First-principles data

Task: estimate the RPA@r2SCAN result for Mg2CdHf3N6 in P31m.
Answer: formation energy from the elements -1.3 eV/atom

Q: What does HSE06 give for GaCo<sub>2</sub>Hf in Fm-3m?
A: The average DOS within approximately ±0.4 eV of the Fermi level is 0.620 states/eV per atom, the spin polarization near the Fermi level is -30.63 % and the maximum local spin moment is 1.326 μB.

Task: estimate the mBEEF result for a Ca atom occupying a K lattice site (Ca<sub>K</sub>) in Ta<sub>2</sub>LaKO<sub>6</sub> in Fm-3m (1 in 4).
Answer: average DOS within approximately ±0.4 eV of the Fermi level 0.300 states/eV per atom

Task: estimate the r2SCAN+SOC result for a neutral Zn vacancy in Mg3La4Zn in P4/mmm (32-atom cell, from the pure elements) (remark: doubtful: it includes the strain energy of another functional's geometry).
Answer: formation enthalpy 1.3 eV

Task: estimate the vdW-DF-C09 result for MgBaGe in P2<sub>1</sub>3 (remark: doubtful: it includes the strain energy of another functional's geometry).
Answer: formation energy from the elements -0.6 eV/atom

Task: estimate the HSE06 result for the (100) surface of Ba2CuN2 in I4/mmm (4.0 Å film) (remark: doubtful: it includes the strain energy of another functional's geometry).
Answer: surface energy 0.5 J/m^2

Q: What does r2SCAN+D3(BJ) give for ordered Ba<sub>1.5</sub>Ca<sub>0.5</sub>LaN<sub>2</sub> in Pm?
A: The density is 5.073 g/cm^3, the mean NN distance is 2.596 Å, the a-axis length is 6.569 Å, the unit-cell edge length b is 3.784 Å, the c-axis length is 10.57 Å and the lattice angle β of the conventional cell is 101.8 °.

Task: estimate the HSE06 result for a (110) film of Ti2NbRu3 (about 9 Å thick ({110} on the underlying cubic axes)).
Answer: computed E<sub>gap</sub> 0.0 eV

Task: estimate the PBEsol+D3 result for the (0001) surface of GaP (gallium monophosphide) in R-3m (6.4 Å film).
Answer: ionization potential (IP) 4.8 eV
Measurements on GaP (F-43m) find an ionisation energy of 6.01 eV.

Task: estimate the LDA result for a neutral Cd vacancy (V<sub>Cd</sub>) (site 3 of 3) in ordered Cd<sub>0.5</sub>Zn<sub>0.5</sub>S in P3m1 (36-atom cell) (remark: doubtful: the moment doesn't fit the electron count, so bands are partly filled on this k-mesh).
Answer: total spin moment per cell 0.657 μB and maximum local spin moment 0.089 μB

Q: What does LDA give for the (010) surface of Cu3AsSe4 in Pmn21 (13.4 Å film) (remark: doubtful: it includes the strain energy of another functional's geometry)?
A: The surface energy is 0.4 J/m^2.

Task: estimate the r²SCAN result for Ti<sub>2</sub>GeN in R-3m.
Answer: formation energy from the elements -1.2 eV/atom

Task: estimate the LDA result for a Pb atom occupying a Mg lattice site (Pb<sub>Mg</sub>) (site 1 of 5) in YMg<sub>15</sub> in P-6m2 (1 in 45).
Answer: average DOS within approximately ±0.4 eV of the Fermi level 0.447 states/eV per atom

Q: What does HSE06+D3(BJ) give for a Bi atom occupying a Se lattice site (Bi<sub>Se</sub>) (site 3 of 4) in Sn<sub>4</sub>NbS<sub>6</sub>Se<sub>4</sub> in P3m1 (1 in 12) (remark: doubtful: the cells may differ in a second way, such as a distortion that only some of them made, so their differences needn't come from the stated change)?
A: The average DOS within approximately ±0.4 eV of the Fermi level is 0.110 states/eV per atom.

Q: What does HSE06 give for InRh<sub>4</sub>TiMg<sub>2</sub> in P4/mmm?
A: The average DOS within approximately ±0.4 eV of the Fermi level is 0.209 states/eV per atom.

Q: What does PET-OMat-S (machine-learned potential) give for a neutral Ti-on-Ta antisite in Ti6Ta2Mo in P-3 (27-atom cell, from the pure elements)?
A: The formation enthalpy is -0.1 eV.

Q: What does r2SCAN+D3(BJ) give for a Br atom occupying a C lattice site (Br<sub>C</sub>) in GaV<sub>2</sub>C in P6<sub>3</sub>/mmc (1 in 8)?
A: The average DOS within approximately ±0.4 eV of the Fermi level is 0.622 states/eV per atom.

Task: estimate the PBEsol result for Co substituting for Cu (4-fold site) in Mn3Cu3Se8 in R-3m (1 in 6) (remark: doubtful).
Answer: a-axis length 7.046 Å, c-axis length 17.90 Å, mean dopant–neighbour distance over the 4 closest atoms 2.260 Å and ΔV<sub>atom</sub>/V<sub>atom</sub> -0.971 %

Task: estimate the r²SCAN result for ZrCuAu<sub>2</sub>Te<sub>4</sub> in Fmm2.
Answer: c-axis length 12.43 Å, density 7.224 g/cm^3, mean NN distance 2.638 Å and average distance from Zr to its 4 nearest neighbors 2.778 Å

Task: estimate the PBEsol result for SrRhGa in P4/nmm (remark: without LO-TO splitting).
Answer: ω<sub>max</sub>(Γ) 233 cm^-1

Task: estimate the PBEsol result for the (110) surface of RhSn4 in Ccce (8.3 Å film).
Answer: surface energy 0.8 J/m^2

Q: What does PBEsol give for Cl substituting for Te (3-fold site) in Fe3Te4 in R-3 (1 in 16)?
A: The substitution energy E<sub>sub</sub> is -0.4 eV.

Task: estimate the r²SCAN result for Na<sub>4</sub>Cd<sub>4</sub>P<sub>2</sub>BiSb in Pm.
Answer: optical reflectance for 589 nm light 36.81 %, optical constant n at 589 nm 3.536, imaginary part of the refractive index at 589 nm 1.345, optical constant n at 193 nm 0.857 and imaginary part of the refractive index at 193 nm 2.066

Task: estimate the PET-MAD-S 1.6+D3(BJ) (machine-learned potential) result for Ba2CaAl2P4 in C2/m.
Answer: B<sub>0</sub> 52 GPa

Q: What does r²SCAN give for a Mo atom occupying a vanadium lattice site (Mo<sub>V</sub>) in Ni<sub>2</sub>VSi<sub>3</sub> in P-4m2 (1 in 4)?
A: The a-axis length is 3.788 Å, the c-axis length is 5.577 Å, the mean dopant–neighbour distance over the 4 closest atoms is 2.412 Å and the ΔV<sub>atom</sub>/V<sub>atom</sub> is 0.987 %.

Task: estimate the HSE06 result for a neutral Hg vacancy (V<sub>Hg</sub>) (site 2 of 2) in HgCd<sub>2</sub>S<sub>3</sub> in Cm (36-atom cell) (remark: doubtful: the run may have ended in a false, metastable or unconverged electronic or spin state).
Answer: computed widest DOS gap near the Fermi level E<sub>F</sub> 1.752 eV and computed HOMO-LUMO energy gap ΔE<sub>HL</sub> 0.000 eV

Task: estimate the PBEsol result for a sheet of ordered BiSbS<sub>1.5</sub>Te<sub>1.5</sub>.
Answer: ionization potential (IP) 5.3 eV

Task: estimate the HSE06 result for the (110) surface of KAg3Te2 in C2/m (8.6 Å film).
Answer: computed E<sub>gap</sub> 1.6 eV

Task: estimate the r²SCAN result for a Ga atom occupying an Al lattice site (Ga<sub>Al</sub>) in Al<sub>3</sub>ZnMg<sub>3</sub> in P6<sub>3</sub>/m (1 in 12).
Answer: a-axis length 7.965 Å, c-axis length 4.686 Å, mean dopant–neighbour distance over the 12 closest atoms 2.933 Å and ΔV<sub>atom</sub>/V<sub>atom</sub> 0.074 %

Task: estimate the r²SCAN result for As substituting for Si in BaSi2 in P4332 (1 in 16).
Answer: a-axis length 6.765 Å, mean dopant–neighbour distance over the 3 closest atoms 2.601 Å and ΔV<sub>atom</sub>/V<sub>atom</sub> 1.116 %

Q: What does vdW-DF2 give for wurtz-stannite copper cadmium tin sulphide (remark: doubtful: the result may have an error that comes from the set-up or the analysis)?
A: The computed widest DOS gap near the Fermi level E<sub>F</sub> is 0.566 eV.
When Cu2CdSnS4 (tetragonal, I-42m) is measured, the band gap is 1.39 eV.

Task: estimate the PBEsol result for a Hf atom occupying a Sr lattice site (Hf<sub>Sr</sub>) (9-fold site) in InIr<sub>2</sub>Sr<sub>2</sub>Si in P4mm (1 in 8).
Answer: average DOS within approximately ±0.4 eV of the Fermi level 0.526 states/eV per atom